DFT results

Calculations on a substitutional Mg impurity at the Si site next to a C self-interstitial in 4H-SiC [P63mc, no. 186] (4H polytype, charge +1, spin 1/2, on the quasi-cubic site of Si, about Cs symmetry, nucleus: C with 1 C at 1.52 Å and 3 Si at 1.91 to 1.95 Å, 1.52 Å from the atom with the most spin) with hybrid DFT (HSE06) yield a ¹³C hyperfine tensor eigenvalue with the smallest absolute value of -9.46 MHz, an intermediate-magnitude principal value of the ¹³C hyperfine tensor of -11.2 MHz, a largest-magnitude principal component of the carbon-13 HFC tensor of 11.3 MHz and a core-polarization contribution to the ¹³C isotropic hyperfine coupling constant of -5.36 MHz.
With hybrid DFT (HSE06), we obtain for an O-vacancy complex in cubic C [Fd-3m, no. 227] (charge +1, spin 1/2, about Cs symmetry, nucleus: C with 3 C at 1.49 to 1.51 Å, with the most spin, mean of 2 alike) (remark: may be spin-contaminated) a ¹³C hyperfine tensor eigenvalue with the smallest absolute value of 141 MHz, an intermediate-magnitude principal value of the ¹³C hyperfine tensor of 141 MHz, a largest-magnitude principal component of the carbon-13 HFC tensor of 328 MHz and a core-polarization contribution to the ¹³C isotropic hyperfine coupling constant of -71.3 MHz.